Computed values

## wurtzite AlN alloyed with Sc at 8.33% of the cation sites, (0001) film at +3% biaxial strain, one quasi-random Al44Sc4N48 cell, single domain
GGA-PBEsol results
remark: not checked against measurements
d33,f along the film normal: 12.29 pm/V

## gaseous NiH(CH2CHCH2)
ωB97M-V//ωB97X-D3(BJ) results
singlet–triplet energy difference (triplet minus singlet): 28.4 kJ mol⁻¹

## tetragonal ZrO2, potassium at an interstitial site (K_{i})
HSE results
remark: a lower state may be missing; the carriers may be the host's own; the host's gap may be too narrow; this method missed its lab check
(0/+1) level relative to the valence band maximum: 5.08 eV
(0/+1) level's depth below the conduction band minimum: 0.66 eV

## amorphous In-Zn mixed oxide with a molar In-to-Zn ratio of 1:5, Zn atom (neighbours O at 1.91, 1.92 and 1.94 Å; nearest metal Zn at 2.99 Å; 2.37 Å from the defect) at an O vacancy (charge +2; the missing O was bonded to 4 Zn; nearest metals Zn at 2.0 Å, Zn at 2.4 Å, Zn at 2.4 Å, Zn at 2.5 Å and Zn at 3.2 Å)
LAK ΔSCF on r²SCAN geometries results
remark: not checked against measurements; a learned potential made the glass; includes a lasting rearrangement of the glass; without the cell's charged background, about 0.2 eV higher per unit of positive charge
XPS chemical shift ΔEb of the Zn 2p level relative to its mean in the defect-free film: 0.84 eV

## Yb-doped, O-deficient tetragonal ZrO2 (P42/nmc) with Yb on 6.25% of cation sites and compensating vacancies on 1.56% of O sites, stress-free, one quasi-random Zr30Yb2O63 cell
DFT-LDA results
remark: the same calculation in r2SCAN+rVV10 missed its lab check
energy relative to the polar orthorhombic Pca2_1 phase: -20.1 meV per formula unit

## HCHO on Si-terminated TaSi2(10-12)
optB88-vdW//rev-vdW-DF2 results
remark: the same calculation in rev-vdW-DF2 missed its lab check on binding energies; the surface itself rearranges
Gibbs adsorption energy within the harmonic approximation at 200 °C and 10 Pa: -0.69 eV
Gibbs adsorption energy within the harmonic approximation at 300 °C and 10 Pa: -0.42 eV
Gibbs adsorption energy within the harmonic approximation at 400 °C and 10 Pa: -0.15 eV

## Mo(110)-(2×1)-O surface (0.5 ML, threefold hollow sites), reaction HfCl4 → HfCl3* + Cl* (dissociative adsorption), 1.12 nm² cell
r²SCAN+rVV10 results
remark: not checked against measurements; other bonds change too
product energy referenced to the separated reactants: -2.81 eV

## amorphous hydrogenated silicon carbide (a-SiC:H) containing 42 at.% hydrogen (Si40C44H60 model), one Xe atom, at one cell's lowest site, centred 1.5 Å from the nearest atom of the undisturbed glass, closest contact Xe to H 2.42 Å
r²SCAN on r²SCAN+rVV10 geometries results
remark: not checked against measurements; the glass is a bond-switching model
gas insertion energy E_ins (w.r.t. the free gas, negative for binding): 1.56 eV

## α-Al2O3 (R-3c), C on O's site next to N on O's site, charge +3, atom: N with 1 C at 1.29 Å and 3 Al at 1.93 to 2.15 Å, part of the defect
PBEsol ΔSCF on r²SCAN geometries results
remark: such values missed their lab check
N 1s binding energy minus that of nitrogen substituting for oxygen in charge state -1: 5.22 eV

## O-vacancy defect near the interface of an amorphous HfO2 film on amorphous In2O3, 2.4 Å into the amorphous In2O3 from interface 1, total charge +2, reaction: H in the O vacancy + H on a nearby anion → the vacancy + H2
HSE06 + transition-state theory with a kT/h prefactor results
remark: one path at one site in one model; an end point may not be fully relaxed; may include a change elsewhere in the stack; the reactants have a lower arrangement; not checked against measurements
log10 of the ZPE-corrected forward rate constant in s⁻¹ at 125 °C: -3.3
log10 of the ZPE-corrected forward rate constant in s⁻¹ at 400 °C: 3.6

## HfO2 (Pca2₁) doped with Ce at 6.25% of the cation sublattice, (111) film at +1% biaxial strain, one quasi-random Hf30Ce2O64 cell, uniform polarization reversal with the polar and spacer layers swapping roles
HSE06 on r²SCAN+rVV10 geometries results
remark: another path to the same state is lower
calculated band-gap energy (at the transition state): 4.18 eV

## C-type Sc2O3, arsenic at an interstitial site (As_{i})
r²SCAN with HSE06 band edges results
remark: a lower state may be missing; a further charge may be stable
q_max (stable charge states): 5 e

## Co(0001) slab with an Al(CH3) adsorbate layer, 0.85 nm² cell
r²SCAN+rVV10//rev-vdW-DF2 results
remark: not checked against measurements; its magnetic state may differ from rev-vdW-DF2's
adsorbate formation energy averaged over the layer, 4.7 nm⁻², with chemical potentials set by Al(s), CH4(g) and H2(g): -0.61 eV
adsorbate formation energy averaged over the layer, 5.9 nm⁻², with chemical potentials set by Al(s), CH4(g) and H2(g): -0.59 eV
adsorbate formation energy averaged over the layer, 7.1 nm⁻², with chemical potentials set by Al(s), CH4(g) and H2(g): -0.60 eV
adsorbate formation energy averaged over the layer, 8.2 nm⁻², with chemical potentials set by Al(s), CH4(g) and H2(g): -0.57 eV
adsorbate formation energy averaged over the layer, 9.4 nm⁻², with chemical potentials set by Al(s), CH4(g) and H2(g): -0.38 eV
adsorbate formation energy averaged over the layer, 10.6 nm⁻², with chemical potentials set by Al(s), CH4(g) and H2(g): -0.27 eV

## α-GeTe (No. 160), zinc at an interstitial site (Zn_{i})
DD-RSH-CAM results
remark: a lower state may be missing; spin-orbit coupling matters here, and is left out; this method missed its lab check
(0/+2) level relative to the valence band maximum: 0.34 eV
(0/+2) level's depth below the conduction band minimum: 0.21 eV

## beta-Ga2O3 (C2/m) containing 3.2×10²¹ titanium atoms per cubic centimeter in place of 8.33% of its gallium atoms, periodic array of neutral dopants, site beside 6 O, at the undoped r2SCAN lattice, no spin-orbit coupling
LAK on r²SCAN geometries results
remark: not checked against measurements
mean energy of the second-lowest majority-spin Ti d level in the conduction band (above the valence band edge): 4.85 eV
bottom of the second-lowest majority-spin Ti d level in the conduction band (above the valence band edge): 4.57 eV
top of the second-lowest majority-spin Ti d level in the conduction band (above the valence band edge): 5.16 eV
filling of the second-lowest majority-spin Ti d level in the conduction band: 0.0 %
share on Ti of the second-lowest majority-spin Ti d level in the conduction band: 83 %

## AlAs (No. 216), coherent twin boundary with (111) as the twin plane, a rotation twin, under 2% compressive biaxial strain in the plane, repeated every 36 Å
TASK on r²SCAN geometries results
remark: not checked against measurements; a shift away from the gap comes only from the repetition
calculated narrowing of the energy gap Eg: -0.049 eV
VBM shift relative to the perfect crystal: 0.009 eV
conduction band offset relative to the perfect crystal (positive upward): 0.058 eV

## SiO2 layer on the (110) surface of silicon, Si atom (bonded to 1 O at 1.67 Å and 3 Si at 2.35 to 2.37 Å; 4.4 Å from the defect's centre; 0.6 Å into the Si from the interface) at interstitial H (charge -1; 4.5 Å into the Si from the interface) in a stack
HSE06 ΔSCF results
remark: atoms' shifts narrowly missed their lab check; one small model of the interface; the frozen core made Si's shifts 12% too large in test molecules
binding-energy shift of the Si 2p photoemission line from its mean position in the defect-free Si interior: 0.48 eV

## germanium-doped GaAs (F-43m) with a dopant concentration of 6.9×10²⁰ atoms/cm³ (3.12% of the arsenic replaced), periodic array of neutral dopants, at the undoped r2SCAN lattice, no spin-orbit coupling
LAK on r²SCAN geometries results
remark: the same calculation in HSE06 missed its lab check
calculated bandgap shift upon doping, measured between the host-like band edges: -0.066 eV

## SiH2N(CH3)2* dissociation to N(CH3)2* and SiH2* on the silicon-terminated (021) surface of C49-phase TiSi2 (a < c < b setting)
harmonic transition-state theory on RPBE//rev-vdW-DF2 results
remark: no saddle was found on the path
lg(k_fwd/s⁻¹) at 200 °C: 12.4
lg(k_fwd/s⁻¹) at 300 °C: 12.9
lg(k_fwd/s⁻¹) at 400 °C: 13.1
base-10 logarithm of the per-site reverse rate constant in s⁻¹ at 300 °C and unit coverages: 9.9

## V_O containing one H in amorphous In_3Sn_1Zn_2O_x, mean over sites
HISS results
remark: a learned potential made the glass; not checked against measurements
ΔE per H for filling the vacancy from H2(g), q = 0 (empty) → +1 (filled), EF = E_CBM (negative = favorable): -0.47 eV
ΔE per H for filling the vacancy from H2(g), q = +2 (empty) → +1 (filled), EF = E_CBM (negative = favorable): -0.47 eV

## gas-phase reaction SiH3Cl → SiH3 + Cl
optB88-vdW//PBE0-D3(BJ) results
remark: not checked against measurements
enthalpy change for the reaction at 298 K: 439.1 kJ mol⁻¹

## pair of neutral Be and Zn atoms in vacuum, lowest electronic state found, head-on collision, by centre-of-mass energy
scalar-relativistic Hartree-Fock results
remark: not checked against measurements
minimum interatomic separation R_min in a collision at 1 eV: 2.028 Å
minimum interatomic separation R_min in a collision at 3 eV: 1.690 Å
minimum interatomic separation R_min in a collision at 10 eV: 1.286 Å
minimum interatomic separation R_min in a collision at 30 eV: 0.951 Å
minimum interatomic separation R_min in a collision at 100 eV: 0.683 Å
minimum interatomic separation R_min in a collision at 300 eV: 0.4845 Å

## amorphous SiO2 with 4.1 OH per nm², reaction [C4H10O2Si]H* + MoO2Cl2 → [C4H10O2Si]MoO2Cl* + HCl at a full inhibitor layer of butyltrihydroxysilane (bound by Si(nBu)(OH)3 + H* → SiC4H11O2* + H2O; 2.8 per nm²), 1.45 nm² cell
r²SCAN+rVV10 results
remark: one patch of a glass that a learned potential made; the slab has a lower form
Bader charge of the reacting O atom at the transition state: -1.40 e
Bader charge of the reacting H atom at the transition state: 0.46 e
Bader charge of the reacting Mo atom at the transition state: 2.63 e
Bader charge of the reacting Cl atom at the transition state: -0.48 e

## N-covered RuAl(110) at a coverage of 16.0 N atoms/nm², starting from the clean surface, 1.00 nm² cell
r²SCAN+rVV10 results
remark: a rebuilt layer, which a real surface needn't reach; from a provisional projection; r2SCAN+rVV10's magnetism here may be an artefact
mean ICOHP of the intact Al–Ru back bonds before modification, for surface Al bonded to 1 N of the added atoms: -1.71 eV
mean ICOHP per intact Al–Ru back bond in the modified surface, surface Al carrying 1 added N: -1.51 eV

## CH3CH2CH2CH3 adsorbate on the Si termination of HfSi(210) (axis convention b < c < a)
rev-vdW-DF2 results
nearest surface Hf distance from adsorbate C: 2.85 Å
nearest surface Hf distance from adsorbate H: 2.34 Å
d(C–C) in the adsorbate: 1.53 Å

## pair of identically oriented H-MoTe2 monolayers gliding over each other from AbA BcB to AbA CaC stacking, at -2% biaxial strain, sites lettered from the bottom, anions in capitals
DFT-LDA results
remark: not checked against measurements
a (fixed at the monolayer value for the given strain): 3.395 Å
change in the vacuum-to-vacuum electric potential difference, top minus bottom: 110.3 mV
2D switchable OOP polarization (half the absolute change in dipole moment per area): 0.488 pC/m
sliding barrier ΔE: 23.00 meV per unit cell
sliding barrier per area ΔE/A: 2.304 meV/Å²
peak shear stress between the layers: 602 MPa

## a-Si3N4 with coverages of 4.3 nm⁻² for F and 4.3 nm⁻² for NH, etch step (*N)2SiF2 + CHF3(g) → (*N)SiF3 + *N(CHF2) (CHF3 breaking the Si-N back bond; once the site has reacted with 1 HF), at the Si that starts bonded to F at 1.58, F at 1.58, N at 1.72 and N at 1.74 Å, whose 1.72 Å bond breaks, 1.16 nm² cell
r²SCAN+rVV10 results
remark: not checked against measurements; one patch of a glass that a learned potential made; one site of one small amorphous model; the surface is metastable, as it has a lower form
energy of adsorption before reaction (negative = favourable): -0.42 eV
product energy relative to the separated reactants at the best site found: -1.07 eV

## amorphous Ga-Zn mixed oxide with a molar Ga-to-Zn ratio of 5:1, Ga atom (bonded to 5 O; 3.81 Å from the defect) at interstitial H (charge -1; as a hydroxyl; nearest metals Ga at 2.4 Å, Ga at 2.4 Å, Zn at 2.9 Å, Ga at 2.9 Å and Ga at 3.3 Å)
LAK on r²SCAN geometries results
remark: such values missed their lab check; a learned potential made the glass; metals trap two of the electrons, and in HSE06 such forms are almost never as stable as charge +1
⁷¹Ga quadrupole coupling C_Q (eQV_zz/h): 17.6 MHz

## (3-aminopropyl)triethoxysilane adsorbed on Si(100)-(2×1), with one H on each dimer atom, coverage 0.42 per nm², intact
r²SCAN+rVV10 results
remark: not checked against measurements
binding energy to the surface (negative if bound): -0.64 eV

## SrSnO3 perovskite, (001) film at 0% biaxial strain, space group Pnma, pseudocubic axes a ≤ b, single domain at 0 K and fixed strain
r²SCAN+rVV10 with PBEsol's Born charges and ε∞ results
remark: not checked against measurements
min. principal dielectric constant (static): 14.7
principal static dielectric constant ε2 (ε1 ≤ ε2 ≤ ε3): 16.4
highest principal value of the static permittivity tensor: 17.1

## 3C-SiC, vanadium on the silicon site
DD-RSH-CAM results
remark: a lower state may be missing; a further charge may be stable; this method missed its lab check
q_max (stable charge states): 1 e
lowest value of q among the stable charge states: -1 e

## C2H2 adsorbed on Si-terminated IrSi(011) (axes b < a < c)
rev-vdW-DF2 results
remark: this method missed its lab check
ΔE_ads (negative for stable adsorption): -2.25 eV
E_f (vs. CH4(g), H2(g)): 2.26 eV